r2SCAN+rVV10 predicts that a single Cu adatom on the Ru(0001) surface whose outermost layer is one-quarter Bi (remark: not checked against measurements; the slab's magnetism may be an artefact; the clean slab's structure differs between functionals; the added element's arrangement is assumed) has a minimum activation energy for surface diffusion by hopping of 0.655 eV and an exchange diffusion barrier with a surface atom of 0.703 eV.